Calculated properties

[RPBE] a 4-atom Fe cluster on bare RuO2(110), lowest form found, unreacted with the surface (remark: the same calculation in r2SCAN+rVV10 missed its lab check; the slab's magnetism may be an artefact): binding energy per atom against isolated adatoms (positive if bound) = 0.17 eV, energy per atom relative to the bulk metal = 0.76 eV, binding energy per atom against free atoms (positive if bound) = 3.51 eV, energy to split into adsorbed clusters of 2 and 2 atoms = 0.87 eV